Relaxed structures from a DFT study of W substituting for Al at the coincidence interface of RuAl(110) with O-terminated α-quartz SiO2(0001)

They can include metastable forms and reference structures, such as a clean host or a free molecule. Learned potentials proposed many of the starting structures, and made any amorphous part.

A slab (Al65O72Ru66Si30W, net moment 1.9 μB), relaxed in r2SCAN with the first 38 atoms held:
234
Lattice="0 8.4365 0 -14.9137 0 0 0 0 36.77" pbc="T T F"
Si -7.204 1.386 15.148
Si -12.244 1.448 15.185
Si -4.684 5.603 15.159
Si -9.737 5.685 15.162
Si -14.626 5.866 15.25
Si -2.287 1.564 15.309
O -5.94 1.934 15.997
O -3.353 5.96 16.013
O -13.342 0.714 16.137
O -10.944 1.733 16.104
O -10.786 4.905 16.141
O -5.75 5.009 16.231
O -13.321 6.007 16.181
O -8.534 6.11 16.173
O -8.107 0.61 16.287
O -1.005 1.626 16.315
O -3.445 1.168 16.419
O -0.766 5.387 16.441
Al -2.356 5.418 17.439
Al -5.171 1.172 17.478
Al -14.395 1.254 17.497
Ru -10.044 3.383 17.598
Ru -6.549 3.363 17.613
Al -11.093 0.989 17.743
Al -8.234 5.227 17.739
Al -11.251 5.661 17.727
Ru -9.485 7.542 17.656
Ru -12.856 7.611 17.681
Ru -3.693 7.573 17.708
Al -8.305 1.555 17.815
Ru -0.801 3.388 17.809
Al -14.129 5.356 17.78
Ru -6.838 7.683 17.772
Al -2.236 1.227 17.909
Ru -3.743 3.349 17.896
Al -5.337 5.646 17.859
Ru -0.823 7.485 17.901
Ru -12.723 3.238 17.984
O -13.851 2.838 6.516
O -3.94 2.79 6.52
O -1.364 6.989 6.505
O -8.907 2.719 6.586
O -11.407 6.955 6.597
O -6.419 6.984 6.592
O -14.807 1.983 7.496
O -4.861 2.013 7.595
O -12.311 6.102 7.625
O -2.321 6.217 7.552
O -9.785 1.904 7.669
O -7.321 6.194 7.673
Si -13.894 3.189 8.094
Si -8.885 3.176 8.137
Si -3.903 3.24 8.072
Si -6.386 7.44 8.143
Si -1.37 7.437 8.057
Si -11.424 7.354 8.165
O -2.024 0.366 8.549
O -9.603 4.502 8.648
O -4.53 4.609 8.582
O -12.162 0.229 8.693
O -7.047 0.357 8.651
O -14.597 4.505 8.655
O -2.671 2.876 9.045
O -12.681 2.799 9.082
O -7.62 2.885 9.101
O -10.179 7.028 9.141
O -5.139 7.108 9.112
O -0.158 7.074 9.058
Si -2.125 1.498 9.686
Si -14.579 5.693 9.74
Si -4.608 5.717 9.746
Si -12.166 1.428 9.768
Si -7.102 1.506 9.776
Si -9.632 5.644 9.783
O -10.678 1.659 10.346
O -13.098 5.897 10.349
O -0.686 1.807 10.356
O -8.163 5.869 10.413
O -3.164 5.987 10.425
O -5.651 1.749 10.45
O -3.145 0.978 10.831
O -8.156 1.051 10.916
O -5.642 5.191 10.875
O -13.168 1.052 10.992
O -10.643 5.183 10.966
O -0.664 5.326 10.96
Si -4.581 1.187 11.531
Si -9.639 1.252 11.516
Si -7.1 5.387 11.538
Si -14.644 1.339 11.579
Si -12.116 5.462 11.561
Si -2.138 5.508 11.582
O -5.073 8.215 12.143
O -0.334 0.001 12.245
O -7.546 3.987 12.212
O -2.606 4.081 12.176
O -10.071 8.3 12.213
O -12.646 4.135 12.306
O -9.653 2.457 12.59
O -12.093 6.668 12.631
O -4.419 2.253 12.74
O -14.619 2.487 12.718
O -7.03 6.535 12.671
O -2.111 6.603 12.781
Si -8.616 3.459 13.312
Si -3.534 3.455 13.337
Si -6.039 7.633 13.307
Si -11.106 7.739 13.321
Si -13.642 3.555 13.438
Si -1.216 7.783 13.425
O -6.902 0.408 13.913
O -11.974 0.524 13.895
O -4.506 4.581 13.928
O -9.375 4.741 13.912
O -14.522 4.74 14.098
O -2.16 0.431 14.164
O -7.92 2.687 14.529
O -5.181 6.995 14.503
O -10.321 7.054 14.541
O -12.827 2.853 14.633
O -2.597 2.951 14.567
O -0.221 7.22 14.565
Ru -12.732 1.353 19.648
Ru -6.721 1.247 19.701
Ru -3.725 5.441 19.712
Ru -9.725 5.492 19.737
Ru -0.83 5.542 19.743
Ru -0.732 1.233 19.795
Ru -9.741 1.259 19.777
Ru -3.824 1.292 19.782
Al -8.246 3.376 19.759
Ru -12.699 5.441 19.759
Ru -6.783 5.499 19.776
Al -11.221 7.583 19.754
Al -5.24 7.583 19.804
Al -14.317 3.422 19.93
Al -11.103 3.402 19.916
Al -5.33 3.401 19.851
Al -2.228 3.351 19.895
Al -14.137 7.593 19.854
Al -8.261 7.599 19.86
Al -2.345 7.637 19.878
Al -8.215 1.246 21.875
Al -14.182 1.266 21.914
Al -11.241 1.279 21.891
Al -5.291 1.276 21.91
Al -2.283 1.258 21.894
Ru -12.71 3.38 21.928
Ru -9.693 3.365 21.948
Ru -6.785 3.383 21.899
Ru -3.779 3.369 21.918
Al -14.216 5.49 21.893
Al -11.206 5.476 21.899
Al -8.258 5.507 21.903
Al -5.247 5.476 21.873
Al -2.291 5.491 21.913
Ru -12.693 7.592 21.895
Ru -9.752 7.602 21.912
Ru -6.741 7.588 21.922
Ru -3.787 7.595 21.918
Ru -0.779 7.593 21.912
Ru -0.796 3.374 21.971
Ru -12.718 1.246 24.026
Ru -9.726 1.273 24.021
Ru -6.758 1.261 24.025
Ru -3.771 1.266 24.009
Ru -0.788 1.262 24.011
Al -14.167 3.373 24.038
Al -11.235 3.374 24.032
Al -5.296 3.372 24.006
Al -2.296 3.375 24.033
Ru -12.723 5.5 24.018
Ru -9.729 5.475 24.035
Ru -6.745 5.489 24.012
Ru -3.781 5.484 24.013
Ru -0.785 5.487 24.013
Al -14.217 7.592 24.023
Al -11.221 7.592 24.027
Al -8.266 7.591 24.03
Al -5.247 7.596 24.023
Al -2.273 7.591 24.024
Al -8.22 3.377 24.053
Al -11.222 1.259 26.035
Al -11.233 5.491 26.035
Al -8.237 1.249 26.082
Al -14.235 1.286 26.101
Al -5.249 1.266 26.114
Al -2.276 1.251 26.106
Ru -3.817 3.375 26.09
Ru -0.764 3.376 26.108
Al -14.23 5.463 26.101
Al -8.226 5.5 26.078
Al -5.254 5.483 26.117
Al -2.277 5.498 26.107
Ru -6.746 7.594 26.138
Ru -3.751 7.592 26.137
Ru -6.818 3.373 26.226
Ru -12.778 7.594 26.244
Ru -0.741 7.592 26.192
Ru -12.631 3.373 26.251
Ru -9.69 3.377 26.266
Ru -9.777 7.591 26.304
Al -2.308 3.373 27.987
Ru -9.792 1.208 28.142
Ru -12.674 1.334 28.137
Ru -12.676 5.414 28.139
Ru -9.791 5.54 28.138
Ru -6.765 1.266 28.243
Al -14.328 3.373 28.229
Al -5.219 3.375 28.177
Ru -6.765 5.482 28.244
Al -5.209 7.592 28.182
Al -2.243 7.592 28.245
Ru -3.747 1.266 28.331
Ru -0.817 1.261 28.291
Ru -3.745 5.481 28.332
Ru -0.816 5.487 28.291
W -8.14 7.593 28.339
Ru -11.001 3.375 28.494
Ru -8.384 3.373 28.492
Ru -14.121 7.592 28.451
Ru -11.533 7.591 28.522
Al -5.282 5.451 30.15
Al -14.118 1.137 30.154
Al -5.281 1.296 30.15
Al -8.327 1.36 30.21
Al -2.233 1.983 30.227
Ru -12.803 3.374 30.228
Al -2.231 4.762 30.227
Al -8.328 5.386 30.208
Al -14.119 5.61 30.155
Ru -9.717 7.591 30.231
Al -11.236 1.314 30.268
Al -11.234 5.432 30.267

A slab (Al65O72Ru66Si30W, net moment 1.2 μB), relaxed in r2SCAN with the first 38 atoms held:
234
Lattice="0 8.4365 0 -14.9137 0 0 0 0 36.77" pbc="T T F"
Si -7.204 1.386 15.148
Si -12.244 1.448 15.185
Si -4.684 5.603 15.159
Si -9.737 5.685 15.162
Si -14.626 5.866 15.25
Si -2.287 1.564 15.309
O -5.94 1.934 15.997
O -3.353 5.96 16.013
O -13.342 0.714 16.137
O -10.944 1.733 16.104
O -10.786 4.905 16.141
O -5.75 5.009 16.231
O -13.321 6.007 16.181
O -8.534 6.11 16.173
O -8.107 0.61 16.287
O -1.005 1.626 16.315
O -3.445 1.168 16.419
O -0.766 5.387 16.441
Al -2.356 5.418 17.439
Al -5.171 1.172 17.478
Al -14.395 1.254 17.497
Ru -10.044 3.383 17.598
Ru -6.549 3.363 17.613
Al -11.093 0.989 17.743
Al -8.234 5.227 17.739
Al -11.251 5.661 17.727
Ru -9.485 7.542 17.656
Ru -12.856 7.611 17.681
Ru -3.693 7.573 17.708
Al -8.305 1.555 17.815
Ru -0.801 3.388 17.809
Al -14.129 5.356 17.78
Ru -6.838 7.683 17.772
Al -2.236 1.227 17.909
Ru -3.743 3.349 17.896
Al -5.337 5.646 17.859
Ru -0.823 7.485 17.901
Ru -12.723 3.238 17.984
O -13.851 2.838 6.516
O -3.94 2.79 6.52
O -1.364 6.989 6.505
O -8.907 2.719 6.586
O -11.407 6.955 6.597
O -6.419 6.984 6.592
O -14.807 1.983 7.496
O -4.861 2.014 7.595
O -12.311 6.102 7.625
O -2.321 6.218 7.552
O -9.785 1.904 7.669
O -7.322 6.194 7.673
Si -13.894 3.189 8.094
Si -8.885 3.176 8.137
Si -3.903 3.24 8.072
Si -6.386 7.44 8.142
Si -1.37 7.438 8.057
Si -11.425 7.354 8.165
O -2.024 0.367 8.549
O -9.603 4.503 8.648
O -4.53 4.609 8.582
O -12.162 0.229 8.693
O -7.046 0.357 8.65
O -14.597 4.506 8.655
O -2.67 2.877 9.045
O -12.681 2.799 9.082
O -7.62 2.885 9.101
O -10.179 7.028 9.141
O -5.139 7.108 9.112
O -0.158 7.075 9.058
Si -2.125 1.498 9.686
Si -14.579 5.693 9.74
Si -4.608 5.717 9.746
Si -12.166 1.428 9.768
Si -7.102 1.506 9.776
Si -9.632 5.644 9.784
O -10.678 1.659 10.346
O -13.098 5.897 10.349
O -0.686 1.807 10.356
O -8.163 5.869 10.413
O -3.164 5.987 10.425
O -5.652 1.75 10.451
O -3.145 0.978 10.83
O -8.156 1.051 10.916
O -5.642 5.191 10.874
O -13.168 1.053 10.992
O -10.643 5.182 10.966
O -0.664 5.326 10.96
Si -4.581 1.187 11.531
Si -9.639 1.251 11.515
Si -7.1 5.387 11.538
Si -14.644 1.339 11.579
Si -12.116 5.462 11.561
Si -2.138 5.508 11.582
O -5.073 8.215 12.143
O -0.334 0.001 12.245
O -7.546 3.987 12.212
O -2.606 4.081 12.176
O -10.071 8.3 12.213
O -12.646 4.135 12.306
O -9.653 2.457 12.59
O -12.093 6.668 12.632
O -4.419 2.252 12.74
O -14.619 2.487 12.719
O -7.03 6.535 12.671
O -2.111 6.603 12.781
Si -8.616 3.459 13.312
Si -3.534 3.455 13.337
Si -6.039 7.633 13.307
Si -11.106 7.739 13.321
Si -13.642 3.555 13.438
Si -1.216 7.783 13.425
O -6.902 0.408 13.913
O -11.974 0.524 13.895
O -4.506 4.581 13.928
O -9.375 4.741 13.912
O -14.522 4.74 14.098
O -2.16 0.431 14.164
O -7.92 2.687 14.529
O -5.181 6.995 14.503
O -10.321 7.054 14.542
O -12.827 2.853 14.633
O -2.597 2.951 14.567
O -0.221 7.22 14.566
Ru -12.732 1.354 19.648
Ru -6.72 1.247 19.7
Ru -3.724 5.441 19.713
Ru -9.725 5.493 19.737
Ru -0.831 5.543 19.742
Ru -0.734 1.234 19.795
Ru -9.741 1.259 19.776
Ru -3.823 1.293 19.783
Al -8.248 3.376 19.755
Al -5.328 3.402 19.848
Ru -12.699 5.441 19.759
Ru -6.783 5.499 19.776
Al -11.223 7.583 19.752
Al -5.237 7.583 19.806
Al -14.318 3.423 19.929
Al -11.101 3.402 19.911
Al -2.228 3.352 19.896
Al -14.138 7.594 19.858
Al -8.26 7.599 19.859
Al -2.347 7.638 19.884
Al -8.217 1.245 21.873
Al -14.182 1.266 21.914
Al -11.237 1.277 21.89
Al -5.291 1.276 21.913
Al -2.284 1.257 21.903
Ru -12.704 3.38 21.921
Ru -9.695 3.366 21.942
Ru -6.79 3.382 21.888
Ru -3.779 3.369 21.913
Al -14.215 5.491 21.894
Al -11.203 5.477 21.899
Al -8.26 5.506 21.901
Al -5.248 5.476 21.876
Al -2.292 5.492 21.922
Ru -12.691 7.592 21.898
Ru -9.75 7.602 21.907
Ru -6.741 7.588 21.924
Ru -3.792 7.595 21.929
Ru -0.78 7.593 21.918
Ru -0.794 3.374 21.969
Ru -12.713 1.244 24.027
Ru -9.725 1.28 24.017
Ru -6.765 1.263 24.022
Ru -3.778 1.278 24.025
Ru -0.782 1.278 24.024
Al -14.144 3.374 24.019
Al -11.239 3.375 24.03
Al -8.216 3.378 24.05
Al -5.312 3.373 23.972
Al -2.297 3.375 24.02
Ru -12.717 5.504 24.02
Ru -9.728 5.469 24.031
Ru -6.752 5.488 24.01
Ru -3.785 5.474 24.028
Ru -0.779 5.472 24.025
Al -14.22 7.593 24.023
Al -11.21 7.593 24.024
Al -8.268 7.591 24.029
Al -5.259 7.596 24.05
Al -2.271 7.592 24.026
Al -11.224 1.274 26.048
Al -11.234 5.477 26.049
Al -8.234 1.242 26.098
Al -5.281 1.249 26.119
Al -2.272 1.207 26.084
Al -14.211 1.278 26.095
Ru -3.815 3.376 26.117
Ru -0.767 3.376 26.143
Al -14.207 5.472 26.095
Al -8.224 5.508 26.094
Al -5.285 5.502 26.12
Al -2.273 5.543 26.084
Ru -6.769 7.594 26.148
Ru -9.684 3.377 26.242
Ru -6.794 3.374 26.199
Ru -12.761 7.594 26.245
Ru -9.828 7.591 26.241
Ru -3.753 7.593 26.154
Ru -0.715 7.593 26.211
Ru -12.648 3.374 26.261
W -2.31 3.375 28.046
Ru -9.78 1.195 28.146
Ru -9.779 5.554 28.143
Ru -12.686 1.338 28.159
Al -5.282 3.375 28.214
Ru -12.688 5.411 28.162
Al -8.155 7.594 28.231
Al -5.279 7.594 28.17
Al -2.245 7.593 28.25
Ru -0.798 1.241 28.264
Ru -6.756 1.287 28.279
Ru -3.752 1.254 28.3
Al -14.312 3.374 28.302
Ru -6.755 5.465 28.281
Ru -3.752 5.496 28.297
Ru -0.799 5.508 28.264
Ru -8.383 3.375 28.449
Ru -10.958 3.376 28.502
Ru -14.053 7.592 28.47
Ru -11.476 7.592 28.47
Al -14.146 1.245 30.176
Al -5.257 1.24 30.166
Al -8.349 1.382 30.173
Al -2.225 1.919 30.231
Ru -12.705 3.375 30.249
Al -2.228 4.831 30.231
Al -8.351 5.367 30.173
Al -14.149 5.5 30.179
Al -5.254 5.506 30.166
Ru -9.671 7.592 30.22
Al -11.231 1.224 30.279
Al -11.229 5.524 30.28
